First-principles data

[r2SCAN] gallium zinc oxide (amorphous, 2 Ga per 1 Zn), Zn atom (bonded to 4 O; 2.54 Å from the defect) at interstitial H (charge +1; as a hydroxyl; nearest metals Ga at 2.4 Å, Zn at 2.5 Å, Zn at 2.6 Å, Ga at 2.7 Å and Ga at 3.0 Å) (remark: not checked against measurements; a learned potential made the glass; includes a lasting rearrangement of the glass; without the cell's charged background, about 0.2 eV higher per unit of positive charge; with the core hole its sign may differ): Zn 1s binding energy shift in the initial-state approximation, relative to the Zn mean in the pristine film = 0.08 eV, Zn 1s binding energy shift without final-state effects, relative to the same atom in the absence of the defect = 0.42 eV
[r2SCAN] gallium zinc oxide (amorphous, 1 Ga per 2 Zn), Zn atom (bonded to 4 O; 3.82 Å from the defect) at an O vacancy (charge 0; the missing O was bonded to 3 Ga and 1 Zn; nearest metals Ga at 1.6 Å, Ga at 1.7 Å, Ga at 2.1 Å, Zn at 2.4 Å and Ga at 3.1 Å) (remark: not checked against measurements; a learned potential made the glass; with the core hole its sign may differ): Zn 1s binding energy shift in the initial-state approximation, relative to the Zn mean in the pristine film = 0.35 eV, Zn 1s binding energy shift without final-state effects, relative to the same atom in the absence of the defect = 0.00 eV
[r2SCAN] a-In–Ga–Zn–O with cation ratio In:Ga:Zn = 2:1:2, Zn atom (bonded to 4 O and 1 H; to 5 O without the defect; 1.68 Å from the defect) at interstitial H (charge -1; as H on metal; nearest metals Zn at 1.7 Å, Zn at 1.7 Å, In at 3.2 Å, In at 3.2 Å and Zn at 3.5 Å) (remark: not checked against measurements; a learned potential made the glass; usually not the lowest form at this charge; without the cell's charged background, about 0.2 eV higher per unit of positive charge; with the core hole its sign may differ): Zn 1s binding energy shift in the initial-state approximation, relative to the Zn mean in the pristine film = -0.07 eV, Zn 1s binding energy shift without final-state effects, relative to the same atom in the absence of the defect = 0.17 eV
[r2SCAN] indium zinc oxide (amorphous, 1 In per 3 Zn), Zn atom (bonded to 4 O; 2.97 Å from the defect) at an O vacancy holding one H (charge -1; as H on metal; the missing O was bonded to 3 In and 1 Zn; nearest metals In at 1.6 Å, In at 2.0 Å, Zn at 2.3 Å, In at 2.7 Å and In at 3.6 Å) (remark: not checked against measurements; a learned potential made the glass; it may ionize in a larger cell; metals trap two of the electrons, and in HSE06 such forms are almost never as stable as charge +1; without the cell's charged background, about 0.2 eV higher per unit of positive charge; with the core hole its sign may differ): Zn 1s binding energy shift in the initial-state approximation, relative to the Zn mean in the pristine film = -0.10 eV, Zn 1s binding energy shift without final-state effects, relative to the same atom in the absence of the defect = -0.03 eV
[r2SCAN] a-In–Ga–Zn–O with cation ratio In:Ga:Zn = 2:1:1, Zn atom (bonded to 6 O; 3.53 Å from the defect) at interstitial H (charge -1; as a hydroxyl; nearest metals Ga at 2.2 Å, Zn at 2.3 Å, In at 2.4 Å, In at 3.0 Å and In at 3.0 Å) (remark: not checked against measurements; a learned potential made the glass; it may ionize in a larger cell; metals trap two of the electrons, and in HSE06 such forms are almost never as stable as charge +1; without the cell's charged background, about 0.2 eV higher per unit of positive charge; with the core hole its sign may differ): Zn 1s binding energy shift in the initial-state approximation, relative to the Zn mean in the pristine film = -0.45 eV, Zn 1s binding energy shift without final-state effects, relative to the same atom in the absence of the defect = -0.07 eV
[r2SCAN] a-In–Ga–Zn–O with cation ratio In:Ga:Zn = 1:3:2, Zn atom (bonded to 5 O; 3.40 Å from the defect) at interstitial H (charge -1; as H on metal; nearest metals Ga at 1.8 Å, In at 2.1 Å, Ga at 2.5 Å, Zn at 2.6 Å and Ga at 2.6 Å) (remark: not checked against measurements; a learned potential made the glass; usually not the lowest form at this charge; without the cell's charged background, about 0.2 eV higher per unit of positive charge; with the core hole its sign may differ): Zn 1s binding energy shift in the initial-state approximation, relative to the Zn mean in the pristine film = -0.33 eV, Zn 1s binding energy shift without final-state effects, relative to the same atom in the absence of the defect = -0.25 eV
[r2SCAN] amorphous Ga-Zn oxide (Ga:Zn = 1:5), Zn atom (bonded to 4 O; 3.24 Å from the defect) at an O vacancy (charge +2; the missing O was bonded to 2 Ga and 1 Zn; nearest metals Zn at 2.3 Å, Ga at 2.9 Å, Ga at 2.9 Å, Zn at 3.0 Å and Zn at 3.2 Å) (remark: not checked against measurements; a learned potential made the glass; includes a lasting rearrangement of the glass; without the cell's charged background, about 0.2 eV higher per unit of positive charge; with the core hole its sign may differ): Zn 1s binding energy shift in the initial-state approximation, relative to the Zn mean in the pristine film = 0.52 eV, Zn 1s binding energy shift without final-state effects, relative to the same atom in the absence of the defect = 0.39 eV
[r2SCAN] indium zinc oxide (amorphous, 1 In per 2 Zn), Zn atom (bonded to 3 O; to 4 O without the defect; 2.41 Å from the defect) at an O vacancy (charge 0; the missing O was bonded to 1 In and 3 Zn; nearest metals Zn at 1.7 Å, In at 2.4 Å, Zn at 2.4 Å, Zn at 2.7 Å and Zn at 3.0 Å) (remark: not checked against measurements; a learned potential made the glass; with the core hole its sign may differ): Zn 1s binding energy shift in the initial-state approximation, relative to the Zn mean in the pristine film = 0.95 eV, Zn 1s binding energy shift without final-state effects, relative to the same atom in the absence of the defect = 0.85 eV
[r2SCAN] a-In–Ga–Zn–O with cation ratio In:Ga:Zn = 1:2:1, Zn atom (bonded to 4 O; 1.90 Å from the defect) at an O vacancy holding one H (charge +1; as H on metal; the missing O was bonded to 1 In and 2 Zn; nearest metals Zn at 1.9 Å, In at 1.9 Å, Zn at 1.9 Å, Ga at 3.5 Å and Ga at 3.7 Å) (remark: not checked against measurements; a learned potential made the glass; includes a lasting rearrangement of the glass; without the cell's charged background, about 0.2 eV higher per unit of positive charge; with the core hole its sign may differ): Zn 1s binding energy shift in the initial-state approximation, relative to the Zn mean in the pristine film = 0.55 eV, Zn 1s binding energy shift without final-state effects, relative to the same atom in the absence of the defect = 0.64 eV
[r2SCAN] gallium zinc oxide (amorphous, 1 Ga per 1 Zn), Zn atom (bonded to 4 O; 2.39 Å from the defect) at interstitial H (charge +1; as a hydroxyl; nearest metals Zn at 2.4 Å, Ga at 2.4 Å, Zn at 2.4 Å, Ga at 2.6 Å and Zn at 3.0 Å) (remark: not checked against measurements; a learned potential made the glass; without the cell's charged background, about 0.2 eV higher per unit of positive charge; with the core hole its sign may differ): Zn 1s binding energy shift in the initial-state approximation, relative to the Zn mean in the pristine film = 0.33 eV, Zn 1s binding energy shift without final-state effects, relative to the same atom in the absence of the defect = 0.44 eV
[r2SCAN] indium zinc oxide (amorphous, 1 In per 5 Zn), Zn atom (bonded to 4 O; 3.64 Å from the defect) at an O vacancy (charge +2; the missing O was bonded to 3 In and 1 Zn; nearest metals In at 2.3 Å, In at 2.4 Å, In at 2.7 Å, Zn at 2.8 Å and Zn at 3.2 Å) (remark: not checked against measurements; a learned potential made the glass; without the cell's charged background, about 0.2 eV higher per unit of positive charge; with the core hole its sign may differ): Zn 1s binding energy shift in the initial-state approximation, relative to the Zn mean in the pristine film = 0.19 eV, Zn 1s binding energy shift without final-state effects, relative to the same atom in the absence of the defect = 0.07 eV
[r2SCAN] amorphous Ga-Zn oxide (Ga:Zn = 5:1), Zn atom (bonded to 5 O; to 4 O without the defect; 3.92 Å from the defect) at interstitial H (charge -1; as H on metal; nearest metals Ga at 1.5 Å, Ga at 2.4 Å, Ga at 2.6 Å, Ga at 3.0 Å and Ga at 3.1 Å) (remark: not checked against measurements; a learned potential made the glass; usually not the lowest form at this charge; without the cell's charged background, about 0.2 eV higher per unit of positive charge; with the core hole its sign may differ): Zn 1s binding energy shift in the initial-state approximation, relative to the Zn mean in the pristine film = -0.07 eV, Zn 1s binding energy shift without final-state effects, relative to the same atom in the absence of the defect = 0.20 eV
[r2SCAN] a-In–Ga–Zn–O with cation ratio In:Ga:Zn = 2:3:1, Zn atom (bonded to 4 O; 3.01 Å from the defect) at an O vacancy with one H 2.9 Å away (charge -1; as H on metal; the missing O was bonded to 1 In and 2 Ga; the metals nearest to the vacant site are Ga at 1.4 Å, Ga at 1.6 Å, In at 2.2 Å, Ga at 2.8 Å and Ga at 3.5 Å) (remark: not checked against measurements; a learned potential made the glass; metals trap two of the electrons, and in HSE06 such forms are almost never as stable as charge +1; without the cell's charged background, about 0.2 eV higher per unit of positive charge; with the core hole its sign may differ): Zn 1s binding energy shift in the initial-state approximation, relative to the Zn mean in the pristine film = -0.11 eV, Zn 1s binding energy shift without final-state effects, relative to the same atom in the absence of the defect = -0.03 eV
[r2SCAN] a-In–Ga–Zn–O with cation ratio In:Ga:Zn = 4:1:1, Zn atom (bonded to 4 O; 2.12 Å from the defect) at an O vacancy holding one H (charge +1; as H on metal; the missing O was bonded to 2 In, 1 Ga and 1 Zn; nearest metals Ga at 1.6 Å, Zn at 2.1 Å, In at 2.4 Å, In at 2.5 Å and Ga at 3.2 Å) (remark: not checked against measurements; a learned potential made the glass; without the cell's charged background, about 0.2 eV higher per unit of positive charge; with the core hole its sign may differ): Zn 1s binding energy shift in the initial-state approximation, relative to the Zn mean in the pristine film = 0.47 eV, Zn 1s binding energy shift without final-state effects, relative to the same atom in the absence of the defect = -0.04 eV
[r2SCAN] a-In–Ga–Zn–O with cation ratio In:Ga:Zn = 1:3:6, Zn atom (bonded to 5 O; to 4 O without the defect; 3.44 Å from the defect) at an O vacancy (charge +2; the missing O was bonded to 1 In and 3 Zn; nearest metals Zn at 2.0 Å, Zn at 2.0 Å, In at 2.4 Å, Zn at 2.5 Å and Zn at 2.9 Å) (remark: not checked against measurements; a learned potential made the glass; without the cell's charged background, about 0.2 eV higher per unit of positive charge; with the core hole its sign may differ): Zn 1s binding energy shift in the initial-state approximation, relative to the Zn mean in the pristine film = -0.03 eV, Zn 1s binding energy shift without final-state effects, relative to the same atom in the absence of the defect = -0.12 eV
[r2SCAN] non-crystalline InGaZnO4 formed by cooling at 270 kelvin per picosecond, Zn atom (bonded to 5 O; to 3 O without the defect; 2.26 Å from the defect) at an O vacancy with one H 4.6 Å away (charge +1; as H on metal; the missing O was bonded to 1 In and 3 Zn; the metals nearest to the vacant site are Zn at 1.9 Å, Zn at 2.3 Å, In at 2.6 Å, Zn at 2.9 Å and Ga at 3.2 Å) (remark: not checked against measurements; a learned potential made the glass; includes a lasting rearrangement of the glass; without the cell's charged background, about 0.2 eV higher per unit of positive charge; with the core hole its sign may differ): Zn 1s binding energy shift in the initial-state approximation, relative to the Zn mean in the pristine film = -0.28 eV, Zn 1s binding energy shift without final-state effects, relative to the same atom in the absence of the defect = -0.98 eV
[r2SCAN] a-In–Ga–Zn–O with cation ratio In:Ga:Zn = 1:4:1, Zn atom (bonded to 4 O; 3.77 Å from the defect) at an O vacancy (charge 0; the missing O was bonded to 1 In and 2 Ga; nearest metals Ga at 1.8 Å, In at 1.8 Å, Ga at 2.6 Å, Ga at 3.3 Å and Ga at 3.3 Å) (remark: not checked against measurements; a learned potential made the glass; with the core hole its sign may differ): Zn 1s binding energy shift in the initial-state approximation, relative to the Zn mean in the pristine film = 0.26 eV, Zn 1s binding energy shift without final-state effects, relative to the same atom in the absence of the defect = 0.08 eV
[r2SCAN] a-In–Ga–Zn–O with cation ratio In:Ga:Zn = 3:1:1, Zn atom (bonded to 5 O; 2.41 Å from the defect) at interstitial H (charge +1; as a hydroxyl; nearest metals Ga at 2.4 Å, Zn at 2.4 Å, Zn at 2.7 Å, In at 3.0 Å and In at 3.2 Å) (remark: not checked against measurements; a learned potential made the glass; without the cell's charged background, about 0.2 eV higher per unit of positive charge; with the core hole its sign may differ): Zn 1s binding energy shift in the initial-state approximation, relative to the Zn mean in the pristine film = -0.11 eV, Zn 1s binding energy shift without final-state effects, relative to the same atom in the absence of the defect = 0.24 eV
[r2SCAN] amorphous In-Ga-Zn oxide (In:Ga:Zn = 2:1:3), Zn atom (bonded to 5 O; to 4 O without the defect; 4.00 Å from the defect) at an O vacancy (charge 0; the missing O was bonded to 1 Ga and 3 Zn; nearest metals Ga at 1.6 Å, Zn at 1.7 Å, Zn at 1.9 Å, Zn at 2.4 Å and Zn at 3.4 Å) (remark: not checked against measurements; a learned potential made the glass; with the core hole its sign may differ): Zn 1s binding energy shift in the initial-state approximation, relative to the Zn mean in the pristine film = -0.28 eV, Zn 1s binding energy shift without final-state effects, relative to the same atom in the absence of the defect = -0.47 eV
[r2SCAN] amorphous In-Ga-Zn oxide (In:Ga:Zn = 5:1:6), Zn atom (bonded to 5 O; 3.96 Å from the defect) at an O vacancy holding two H (charge +2; as one H on metal and a hydroxyl; the missing O was bonded to 4 Zn; nearest metals Zn at 1.9 Å, Zn at 1.9 Å, Zn at 2.0 Å, Zn at 2.0 Å and Ga at 3.6 Å) (remark: not checked against measurements; a learned potential made the glass; without the cell's charged background, about 0.2 eV higher per unit of positive charge; with the core hole its sign may differ): Zn 1s binding energy shift in the initial-state approximation, relative to the Zn mean in the pristine film = -0.15 eV, Zn 1s binding energy shift without final-state effects, relative to the same atom in the absence of the defect = 0.15 eV
[r2SCAN] amorphous In-Zn oxide (In:Zn = 1:1), Zn atom (bonded to 4 O; 3.92 Å from the defect) at interstitial H (charge -1; as a hydroxyl; nearest metals In at 2.5 Å, In at 2.7 Å, In at 2.8 Å, In at 2.8 Å and In at 3.1 Å) (remark: not checked against measurements; a learned potential made the glass; it may ionize in a larger cell; metals trap two of the electrons, and in HSE06 such forms are almost never as stable as charge +1; without the cell's charged background, about 0.2 eV higher per unit of positive charge; with the core hole its sign may differ): Zn 1s binding energy shift in the initial-state approximation, relative to the Zn mean in the pristine film = -0.25 eV, Zn 1s binding energy shift without final-state effects, relative to the same atom in the absence of the defect = -0.03 eV
[r2SCAN] a-In–Ga–Zn–O with cation ratio In:Ga:Zn = 3:2:1, Zn atom (bonded to 5 O; to 4 O without the defect; 2.41 Å from the defect) at interstitial H (charge -1; as a hydroxyl; nearest metals Zn at 2.4 Å, Zn at 2.6 Å, Ga at 2.7 Å, In at 2.7 Å and In at 3.0 Å) (remark: not checked against measurements; a learned potential made the glass; metals trap two of the electrons, and in HSE06 such forms are almost never as stable as charge +1; includes a lasting rearrangement of the glass; without the cell's charged background, about 0.2 eV higher per unit of positive charge; with the core hole its sign may differ): Zn 1s binding energy shift in the initial-state approximation, relative to the Zn mean in the pristine film = -0.34 eV, Zn 1s binding energy shift without final-state effects, relative to the same atom in the absence of the defect = -0.42 eV